- Li3In (Fm-3m), (1 1 0) surface, film 7.0 angstroms in thickness: WC work function φ 3.48 eV
- VO2 (vanadium dioxide), (100)-cut slab, thickness ≈ 9 Å, Se substituted for the outermost O: r²SCAN work function φ 5.42 eV
- MoP (P-6m2), (11-20) surface, 9.7 Å film: GGA-PBEsol work function φ 4.63 eV
- fluorite-type Al2Cu (Fm-3m), (1 1 0) surface, film 6.1 angstroms in thickness: GGA-PBE work function φ 4.45 eV
- orthorhombic TiNiSi (Pnma), (001) surface, 3.5 Å film: GGA-PBE work function φ 3.84 eV
- Ta2As3P (Cm), (0 1 0) surface, film 5.0 angstroms in thickness: revPBE work function φ 4.35 eV
- face-centered cubic aluminum, (1 1 1) surface, film 16.2 angstroms in thickness: GGA-PBE work function φ 3.81 eV [measured: work function = 4.3 eV (single crystal, (111) face)]
- RuIr (P-6m2), (11-20) surface, film 6.8 angstroms in thickness: GGA-PBEsol work function φ 4.71 eV